We ran GGA-PBE on YHf2Zr in Pmm2 and found that its DOS within ~0.4 eV of EF is 1.005 states/eV per atom. We ran rev-vdW-DF2 on a Si_Al center (5-fold site) in BaAl4 in I4/mmm (biaxial ε∥ = +1.5% on (001), doping level 1/20) and found that its DOS within ~0.4 eV of EF is 0.294 states/eV per atom. When a V_Ga (q = 0) center (site 1 of 2) in a sheet of GeGa2Te4 (cell size N_atoms = 28) is calculated with GGA-PBEsol, the DOS within ~0.4 eV of EF is 0.437 states/eV per atom. When LiPt2 in Fd-3m is calculated with LDA (VWN) (remark: doubtful), the DOS within ~0.4 eV of EF is 0.397 states/eV per atom. We ran GGA-PBE on a Cl_F center in Mn2NF in R-3m (substituted fraction x = 1/7) (remark: not the ground state) and found that its DOS within ~0.4 eV of EF is 0.644 states/eV per atom, its spin polarisation near the Fermi level is -3.17 % and its net magnetic moment of the simulation cell (spin only) is 40.31 μ_B. When a 2D sheet of ZrSnS2Te2 is calculated with revPBE, the DOS within ~0.4 eV of EF is 0.324 states/eV per atom. When VTiSi4 in C2/m is calculated with revPBE, the DOS within ~0.4 eV of EF is 0.445 states/eV per atom. We ran r²SCAN on a V_Se (q = 0) center in milotaite (PdSbSe) (cell size N_atoms = 24) and found that its DOS within ~0.4 eV of EF is 0.394 states/eV per atom. We ran vdW-DF-C09 on HfGa2 in I41/amd and found that its DOS within ~0.4 eV of EF is 0.306 states/eV per atom. When Ta3CN2 in Pmm2 is calculated with GGA-PBEsol, the DOS within ~0.4 eV of EF is 0.232 states/eV per atom. When an Al_i (q = 0) center in In3Al3N4As2 in P3m1 (cell size N_atoms = 36) is calculated with r²SCAN, the DOS within ~0.4 eV of EF is 0.078 states/eV per atom. We ran GGA-PBE on a Cl_S center (next to 3 Cu and 1 Ga) in CuGaS2 in Cm (biaxial ε∥ = -1% on (10-10), doping level 1/16) and found that its DOS within ~0.4 eV of EF is 0.153 states/eV per atom. We ran DFT-LDA on a Bi_Sn center (site 1 of 2) in ZrAg5Sn2 in Pmm2 (substituted fraction x = 1/8) and found that its DOS within ~0.4 eV of EF is 0.436 states/eV per atom. We ran GGA-PBE on PtMo3Te5Se3 in Pm and found that its DOS within ~0.4 eV of EF is 0.336 states/eV per atom. When a V_Al (q = 0) center in Ti2AlN3 in P-1 (cell size N_atoms = 36) is calculated with revTPSS, the DOS within ~0.4 eV of EF is 0.235 states/eV per atom. We ran GGA-PBE on a V_O (q = 0) center in hexagonal Ag2O in P-3m1 (cell size N_atoms = 27) and found that its DOS within ~0.4 eV of EF is 0.435 states/eV per atom.